- beta-gallium(II) sulfide: HSE06 hybrid DFT computed least direct gap 2.46 eV [measured: smallest direct gap = 2.8 eV (298 K, approximate one-photon absorption edge)]
- LiNbO3-type ZnSnO3 (space group R3c), (11-20) surface: DFT (PBEsol) surface energy 1.42 J/m²
- Na2AuBi (space group Cmcm): HSE06 hybrid DFT computed least direct gap 0.67 eV
- WRe2B (space group Cmcm): r²SCAN, from the optical spectrum plasma energy of the free electrons 4.33 eV
- Cu7In (space group Fm-3m): r2SCAN meta-GGA width of the hyperbolic range of photon energy 0.00 eV, chroma C* 17, lightness L* 86, redness a* 2, yellowness b* 17, least plasma energy over polarisations 8.00 eV
- La2PtGe (space group P21/m): linear response in r²SCAN electron-phonon coupling λ 0.27
- Ca9Fe2N8 (space group C2/m): r2SCAN meta-GGA formation energy -0.88 eV per atom
- Hf4PdC3 (space group R-3m): r2SCAN meta-GGA formation energy -0.96 eV per atom
- ordered Hf0.8Zr0.2N (space group R-3m): phonons alone in r²SCAN, at 300 K mean free path of electrons at 300 K in r2SCAN 4.3 nm
- InSbTe3 (space group R3m): r²SCANh formation energy -0.27 eV per atom
- CaGd4ON4 (space group I4/m), temperature: 300: Boltzmann equation in the hybrid HSE06 mean width of the phonons, as a share of their frequency, at 300 K by the Boltzmann equation in HSE06 2.28 %
- WRu2 (space group P2_1/m): r²SCAN+rVV10 bulk modulus 331 GPa
- Hg8Bi (space group P-1): r²SCAN+rVV10 width of the hyperbolic range of photon energy 0.00 eV, chroma C* 4, lightness L* 86, redness a* 3, yellowness b* 2, least plasma energy over polarisations 5.60 eV
- orthorhombic AIS: AMSET without the carriers' screening of phonons (r²SCAN's bands fitted to HSE06's, with spin-orbit coupling) share of polar phonons in the pure crystal's scattering of holes at 600 K 89 %, ratio of the best axis's peak power factor with holes at 600 K by AMSET to the worst axis's at that doping 1.5, peak power factor with holes at 600 K by AMSET along the best axis 9.3 μW/(cm K²), conductivity with 10¹⁹ holes per cm³ at 600 K by AMSET 8 S/cm, mobility with 10¹⁹ holes per cm³ at 600 K by AMSET 5 cm²/(V s)
- Sr2Pt3Si5 (space group Ibam): r2SCAN meta-GGA computed band gap 0.00 eV
- SiTe (space group R3m), (01-15) surface: r²SCAN+rVV10 surface energy 0.39 J/m²
- Ni4BeZn3 (space group P4/mmm): r2SCAN meta-GGA Drude lifetime of the electrons at 300 K in r2SCAN, with any correction for spin-orbit coupling 29.3 fs, phonon-limited resistivity at 77 K by Ziman's formula in r2SCAN, with any correction for spin-orbit coupling 0.62 μΩ cm, plasma energy in r2SCAN, with any correction for spin-orbit coupling 6.03 eV, rise of the phonon-limited resistivity with temperature at 300 K in r2SCAN, with any correction for spin-orbit coupling 0.380 % per K, ratio of the highest to the lowest resistivity by direction in r2SCAN, with any correction for spin-orbit coupling 1.48, phonon-limited resistivity at 300 K along the best direction in r2SCAN, with any correction for spin-orbit coupling 3.60 μΩ cm
- Cu2V2O7 (space group P-1): Boltzmann equation in r²SCAN+U (remark: without scattering by spins) ratio of the best direction's lattice thermal conductivity to the worst's at 300 K by the Boltzmann equation in r2SCAN+U 1.69, lattice thermal conductivity in its worst direction at 300 K by the Boltzmann equation in r2SCAN+U 2.22 W/(m K), mean lattice thermal conductivity in r2SCAN+U at 300 K 2.77 W/(m K)
- Mn3Co4Ge (space group Im-3m): r2SCAN meta-GGA computed band gap 0.00 eV
- Cr4GeS8 (space group F-43m): r2SCAN meta-GGA net magnetic moment 0.00 μB per atom
- chalcopyrite magnesium germanium phosphide: Boltzmann equation in r²SCAN share of the lattice thermal conductivity that is tunnelling between modes at 300 K by the Boltzmann equation in r2SCAN 0.93 %, ratio of the best direction's lattice thermal conductivity to the worst's at 300 K by the Boltzmann equation in r2SCAN 1.14, lattice thermal conductivity in its worst direction at 300 K by the Boltzmann equation in r2SCAN 22.61 W/(m K), mean width of the phonons, as a share of their frequency, at 300 K by the Boltzmann equation in r2SCAN 0.67 %, mean lattice thermal conductivity at 300 K by the Boltzmann equation in r2SCAN 23.69 W/(m K)
- InGa2AlO6 (space group C2/c): an optimally tuned hybrid with spin-orbit coupling computed band gap 4.88 eV
- Ba4Nb25O40(100) surface (space group P2/m): r2SCAN meta-GGA surface energy 1.05 J/m²
- Sc2NH (space group P3m1): r²SCAN with spin-orbit coupling band gap by r2SCAN with spin-orbit coupling 0.00 eV
- barium nickelate (space group P6_3cm), NM calculation: r2SCAN meta-GGA computed least direct gap 1.74 eV
- ilmenite-type ZnTiO3 (space group R-3): r²SCANh formation energy -2.69 eV per atom [measured: formation enthalpy = -309.1 kcal/mol, or -2.681 eV/atom (298 K)]
- SrY2Se4 (space group Pnma): evGW0 computed band gap 3.06 eV
- CuCo2SiO5 (space group C2/m): r²SCAN+U largest atomic moment 2.60 μB, magnetisation 0.00 T, lead of parallel spins over the best other order -21 meV per magnetic atom
- Sc8ZrN6 (space group R-3): r2SCAN meta-GGA phonon-limited resistivity at 300 K along the best direction in r2SCAN 17.54 μΩ cm
- Hf2AlN MAX phase: r²SCAN+rVV10 bulk modulus 169 GPa
- Pt2CuAl (space group P4/mmm): linear response in r²SCAN electron-phonon coupling λ 0.17
- Sr3GaN3 (space group P63/m): DD-r²SCANH with spin-orbit coupling excess of the least direct gap over the band gap by DD-r2SCANH 0.10 eV